Calculated properties

[r²SCAN] interfacial In in the Rh(111)/Ti-TiN(111) coincidence interface (Ti-terminated TiN), solute occupying the most open Rh site, one per 1.00 nm², surface cells matched 16:13, rotated by 13.9°, TiN strained -0.4% and -0.4% (remark: not checked against measurements; an idealized interface, with no sites tried inside the TiN): solute segregation energy, referenced to a substitutional site in bulk Rh (negative values favour segregation) = 0.62 eV
[rev-vdW-DF2] reaction Si3H8* → SiH3SiHSiH3* + H* on Si-terminated IrSi(011) (axes b < a < c) precovered with 4.4 PF3 per nm², surface cell area 1.57 nm²: Si–H distance in the transition state, breaking bond = 1.90 angstrom, absolute value of the transition-state imaginary frequency, frozen slab = 155 cm⁻¹, transition-state net Bader charge of the adsorbate = -0.20 e, ZPE correction to Ea,fwd = 0.02 eV
[r2SCAN+rVV10] a free-standing (001) film of 6 cation layers cut from polar orthorhombic (Pca21) ZrO2, polar axis c, 1×2 cell, with 2 × (OH⁻ added on the positive face and H⁺ added on the negative face), doped with 2 Nd for Zr and 1 O vacancy per 53 Å² cell, dopants in the middle layers (remark: not checked against measurements; includes a rearrangement of a face): Nd solution energy with hexagonal Nd₂O₃ as source and monoclinic ZrO₂ as sink = 0.010 eV per Nd
[ωB97M-V/C-PCM//B3LYP-D4] the aqueous cleavage of the Si-O bond of Si(OH)2F-OH by F⁻ with NH4⁺, 3 further explicit waters, etchant at 1 mol/L, its parts already together, associative path (remark: this method missed its lab check; the change with temperature is unreliable): per-bond log10 TST rate (rate in s⁻¹) for 1 M preassociated etchant at T = 80 °C = 5.3
[HSE] boron nitride (space group No. 216), Au_B center, using elemental reference phases for the atomic chemical potentials (remark: not converged with the cell's size; not checked against measurements): defect formation energy at the valence band maximum (q = -2) = 21.25 eV
[r2SCAN+rVV10//rev-vdW-DF2] decomposition of surface-bound MoOCl₄ to surface-bound MoCl₄ and O on Mo(321) with 7.2 coadsorbed CH₃ per nm², surface cell area 1.11 nm² (remark: the same calculation in rev-vdW-DF2 missed its lab check on clean surfaces' barriers; the layer rearranges into a higher form than its reference, and a lower one may exist; the barrier may be too high, as the path starts above the reactants' lowest state; the search may have missed a lower arrangement of the layer): Ea from the adsorbed reactant = 1.64 eV
[DD-r2SCAN] indium gallium zinc oxide (space group No. 10), nearest-neighbor Si_Ga–N_O pair, no cation disorder, O site with first shell of 2 Ga + 2 Zn at mean distance 2.03 Å, net spin moment 1 μB in charge state +1 and 0 μB in charge state 0: trap level Et − Ev (+/0) = 2.21 eV, trap depth Ec − Et (+/0) = 1.87 eV
[r²SCAN] 4H-carborundum (space group No. 186), nearest-neighbor P_C–N_C pair, lowest-energy configuration for each charge state (remark: its two charges lie on unlike sites or axes; not checked against measurements): trap level Et − Ev (+/0) = 2.24 eV, shift per unit pressure of the (+1/0) defect level measured from the valence band edge, ET − EV = 6 meV/GPa, pressure coefficient of the (+1/0) transition level relative to the conduction band, as depth below the CBM = -3 meV/GPa
[HSE06 on r2SCAN geometries] a-InZnO (In:Zn = 1:1), O atom (bonded to 1 In and 3 Zn; 3.49 Å from the defect) at an O vacancy (charge 0; the missing O was bonded to 2 In and 2 Zn; nearest metals In at 1.4 Å, Zn at 1.7 Å, In at 2.6 Å, Zn at 2.7 Å and Zn at 3.0 Å) (remark: such values missed their lab check; a learned potential made the glass; it may ionize in a larger cell): ¹⁷O quadrupolar coupling constant C_Q = -3.49 MHz
[HSE06 on r2SCAN geometries] amorphous phase of In-Ga-Zn-O with 1:2:1 cation stoichiometry, In atom (with a share of the trapped electrons; neighbours O at 2.08, 2.19, 2.31 and 2.38 Å; nearest metal Ga at 2.71 Å; 3.11 Å from the defect) at an O vacancy holding one H (charge -1; as H on metal; the missing O was bonded to 1 In and 2 Ga; nearest metals Ga at 1.9 Å, In at 2.0 Å, Ga at 2.5 Å, Zn at 2.7 Å and In at 3.1 Å) (remark: such values missed their lab check, which had only other elements; a learned potential made the glass; metals trap two of the electrons, and in HSE06 such forms are almost never as stable as charge +1; includes a lasting rearrangement of the glass): ¹¹⁵In NQCC (C_Q) = -338 MHz, electric-field-gradient (EFG) asymmetry η = 0.48
[rev-vdW-DF2] solid C2H9B3Cl2N4 (SMILES CN(C)B1NB(Cl)NB(Cl)N1), 4 formula units per primitive cell of the P1̄ molecular crystal: mean B-Cl bond length = 1.802 angstrom, mean B-N bond length = 1.431 angstrom, minimum intermolecular Cl–H distance = 2.43 angstrom, shortest intermolecular boron–boron contact distance = 3.35 angstrom, shortest intermolecular carbon–carbon contact distance = 3.23 angstrom
[r²SCAN] amorphous phase of In-Ga-Zn-O with 4:2:3 cation stoichiometry, Zn atom (neighbours O at 1.88, 1.90, 2.14 and 2.16 Å; nearest metal Ga at 2.85 Å; 5.14 Å from the defect) at an O vacancy holding one H (charge 0; as H on metal; the missing O was bonded to 3 In; nearest metals In at 2.1 Å, In at 2.2 Å, In at 2.3 Å, Ga at 3.0 Å and Zn at 3.4 Å) (remark: not checked against measurements; a learned potential made the glass; it may ionize in a larger cell; the isotropic part lacks core polarization; this form is never the stable one in HSE06): ⁶⁷Zn Fermi contact coupling constant = 11.8 MHz, principal value of A(⁶⁷Zn) with the smallest magnitude = 10.4 MHz, ⁶⁷Zn hyperfine coupling Ayy (intermediate-magnitude principal value) = 11.4 MHz, ⁶⁷Zn hyperfine coupling Azz (largest-magnitude principal value) = 13.6 MHz
[r2SCAN+rVV10] tetragonal BaTiO₃ (001) (space group P4mm) grown on SrO-terminated SrRuO₃(001) and capped by SrO-terminated SrVO₃(001), in short circuit, 17 cation planes thick, ending in TiO2, cubic perovskite SrRuO3 and cubic perovskite SrVO3 strained to fit the film, abrupt single-domain model, polarized away from the top interface, reached by spontaneous reversal from the opposite polarity (remark: not checked against measurements): out-of-plane strain at the film centre with respect to bulk constrained to the same in-plane lattice = -0.4 %, mean cation–anion relative polar displacement along the plane normal in the bulk = 0.14 angstrom
[r2SCAN molecular dynamics] H/Si(111) (initially one H atop each surface Si) with 5.2 × 10¹⁴ cm⁻² of the H replaced by Br, recoil ejection of SiBr from the surface, kick along the outward normal to the group SiBr as a whole, which has 3 Si-Si bonds to the surface and whose Si lies 2.23 Å below the highest atom, 1.15 nm² cell at 0 K, one trajectory after a recoil of 16.42 eV, the departing fragment being the kicked atoms with any ligands that hung on them, less any that have broken away: upward displacement of the departing fragment at t = 9.63 fs = 0.52 angstrom, upward displacement of the departing fragment at t = 19.78 fs = 1.03 angstrom, upward displacement of the departing fragment at t = 30.3 fs = 1.53 angstrom, upward displacement of the departing fragment at t = 41.35 fs = 2.00 angstrom, upward displacement of the departing fragment at t = 54.94 fs = 2.55 angstrom, upward displacement of the departing fragment at t = 67.28 fs = 3.02 angstrom
[LC-ωPBE-D3(BJ)/SMD//B3LYP-D4] rupture of the Si–N linkage upon H₂PO₄⁻ attack on Si(OH)₂F–NHSiH₃ (a molecular model of silicon nitride) in aqueous media, 3 additional explicit water molecules, 1 M etchant, associative mechanism (remark: this method missed its lab check): G(product complex) − G(separated reactants) at 25 °C = -26.7 kJ/mol
[GGA-PBEsol] amorphous SiO2 with 4.1 OH per nm², band of the bend of OH bonded to Si (mixed with the bend of OH bonded to Ru and Si; the lower in wavenumber of 2 such; one mode per cell) at the reacting site before the step O-H* + O-Ru(EtCp)* → (O)2Ru* + EtCpH (earlier: Ru(EtCp)(dmpd) binds at O-H and loses dmpd as Hdmpd; dmpd = 2,4-dimethylpentadienyl), 1.5 nm² cell (remark: not checked against measurements; one small patch, and a learned potential made the glass): IR intensity per cell with the field normal to the surface = 11 km/mol
[harmonic transition-state theory on r2SCAN+rVV10//rev-vdW-DF2] bond scission in Mo(HBr)(NH)Br₃* to give Mo(NH)Br₃* and HBr* on a β-Mo₂N(001) slab terminated by Mo and N atoms (remark: the same calculation in rev-vdW-DF2 missed its lab check on barriers; the program warned about an electronic state): log10 of the backward rate constant in site⁻¹ s⁻¹ at 300 °C and unit coverages = 5.3
[HISS] O-vacancy defect near the HfO₂(100) (orthorhombic)/SiO₂ (amorphous) interface, 1.9 Å into the amorphous SiO2 from interface 1, total charge 0, reaction: Si-Si + H2 → Si-H + H-Si (remark: one path at one site in one model; may include a change elsewhere in the stack; not checked against measurements): forward activation energy = 2.55 eV
[r2SCAN molecular dynamics] GaN(0001) with three Cl for every four top Ga atoms, one impact of a neutral 25 eV Ar atom, incident normally, aim point 0.1 Å from the uppermost atom, Cl, path passing Cl 2.1 Å above the top at 0.13 Å and Ga at the top at 0.40 Å, slab at 0 K (remark: not checked against measurements; one trajectory, not a mean): count of broken slab bonds among the remaining atoms after relaxation = 6, number of new bonds in the slab between the atoms that remain, after relaxing = 5
[binary-encounter-Bethe (BEB) theory on G0W0 levels//ωB97X-D3(BJ)] gaseous IrI(CO)2, name: dicarbonyliodoiridium (remark: not checked against measurements): total electron-impact ionization cross section at the peak = 17.2 Å², peak position of the electron-impact ionization cross section = 73 eV
[ωB97M-V/SMD//B3LYP-D4] first transition state in the aqueous cleavage of the Al-N bond of AlF2(H2O)-NHAl(OH)2(H2O) (a cluster model of AlN) by H2O2 (keeping its O-O bond), 3 further explicit waters, etchant at 1 mol/L, a path on which the metal first binds the new group; at this point: Al-O forms: Wiberg bond order between the central Al and the leaving N = 0.47, IAO partial charge of the central Al = 1.57 e, net atomic charge of the leaving N from IAO population analysis = -1.06 e, WBI(Al–O, forming) = 0.14
[LAK on r2SCAN geometries] amorphous In-Ga oxide (In:Ga = 3:1), O atom (bonded to 4 In; 2.80 Å from the defect) at an O vacancy holding two H (charge 0; as two H on metals; the missing O was bonded to 4 In; nearest metals In at 2.2 Å, In at 2.2 Å, In at 2.2 Å, In at 2.4 Å and In at 3.7 Å) (remark: such values missed their lab check; a learned potential made the glass): ¹⁷O quadrupolar coupling constant C_Q = -2.34 MHz
[DFT-LDA] antipolar orthorhombic (Pbca) Hf₀.₅Zr₀.₅O₂ doped with 6.25 cat.% Sr, charge-compensated by oxygen vacancies on 3.12% of the O sites, Hf₁₅Zr₁₅Sr₂O₆₂ SQS supercell, one configuration, matched to the polar phase's (001) plane at +2% biaxial strain, own lowest-energy orientation (remark: not checked against measurements): energy above the polar Pca2_1 film = -38.1 meV per formula unit
[HSE] wurtzite AlN (space group P63mc), Si on Al's site next to Zr on Al's site, charge 0, spin 1, about C1 symmetry, nucleus: Si with 4 N at 1.71 to 1.79 Å, part of the defect, 3.2 Å from the atom with the most spin: atomic spin population (Voronoi partitioning) = 0.026 electrons, s-orbital spin population in the atom's PAW sphere = 0.005 electrons, PAW-sphere p spin population of the atom = 0.008 electrons, d-orbital spin population in the atom's PAW sphere = 0.003 electrons
[rev-vdW-DF2] RuCl₂(CO)₃ on Si/Ru(0001) at an Si precoverage of 12.6 atoms/nm², surface cell area 1.59 nm² (remark: the surface itself rearranges; an adsorbed state may be short-lived; it may split as it lands; the layer has a lower arrangement that the search missed; the search may have missed a lower arrangement of the layer): d_min(Ru–Si), adsorbate Ru to surface Si = 2.54 angstrom, d_min(C–Si), adsorbate C to surface Si = 2.02 angstrom, d_min(Cl–Si), adsorbate Cl to surface Si = 2.15 angstrom, longest Ru–C bond in the adsorbed species = 1.98 angstrom, longest C–O bond in the adsorbed species = 1.19 angstrom, longest Ru–Cl bond in the adsorbed species = 2.74 angstrom
[r²SCAN] a-InZnO (In:Zn = 1:3), O atom (bonded to 3 In and 1 Zn; 3.65 Å from the defect) at an O vacancy holding one H (charge +1; as H on metal; the missing O was bonded to 1 In and 3 Zn; nearest metals In at 1.8 Å, Zn at 2.1 Å, Zn at 2.2 Å, Zn at 2.2 Å and In at 3.3 Å) (remark: such values missed their lab check; a learned potential made the glass): ¹⁷O quadrupolar coupling constant C_Q = -2.24 MHz, electric-field-gradient (EFG) asymmetry η = 0.22
[RPBE on rescaled rev-vdW-DF2 geometries] P/CoSi₂(110) (Co–Si-terminated surface), most favorable site, 1.2 P atoms nm⁻² (remark: the same calculation in rev-vdW-DF2 missed its lab check on pure metals): phosphorus adsorption energy ΔE_ads referenced to PH₃(g) − 3/2 H₂(g) (negative values are exothermic) = -0.68 eV
[LAK on r2SCAN geometries] ZnTe (F-43m) at a substitutional Na doping level of 5.6×10²⁰ cm⁻³ (Zn-site dopant fraction x = 3.12%), without spin-orbit coupling, r2SCAN+rVV10 cell size and shape kept as before doping, periodically spaced neutral dopants (remark: not checked against measurements): free-hole density normalized to the dopant density (p/N_dop) = 1
[HSE] P on Si's site with added H near the interface of HfO2/SiO2 on Si(001), 7.2 Å into the silicon from its upper (001) interface with SiO₂ (interface 1) (remark: one site in one model; not checked against measurements): binding energy with respect to atomic H (positive = exothermic binding), q = +1 → +1 = 0.68 eV
[r²SCAN] zinc-blende SiGe, nearest-neighbor Oᵢ–Sb_Si pair, an ordered alloy, charge -1, Cs symmetry, local vibrational mode: the 4th highest of 8, mostly of atoms other than the defect's O: harmonic vibrational wavenumber = 433 cm⁻¹, ω_harm (¹⁶O→¹⁸O at defect O) = 432 cm⁻¹
[LDA on r2SCAN+rVV10 geometries] isolated slab with 6 metal-atom layers built from bulk P42/nmc HfO₂ in the (101) orientation, indexed on a 3.6 × 3.6 × 5.2 Å cell, with 2 H2O taken up on each face, doped with 2 La for Hf and 1 O vacancy per 45 Å² cell, dopants in the second cation layer at the face with the lower vacuum level before doping (remark: not checked against measurements; sensitive to the arrangement of H): doping-induced change in the vacuum-level step (face with the higher undoped vacuum level minus face with the lower) = 0.20 eV
[RPBE//rev-vdW-DF2] reaction cyclo[CH(SiH₃)CHCHCHCH]* → (Cp)* + SiH₃* on Si-terminated Mo₅Si₃(110) (remark: it probably has a faster way to split): Ea from the adsorbed reactant = 1.13 eV, transition-state energy relative to the gas-phase reactant = 0.74 eV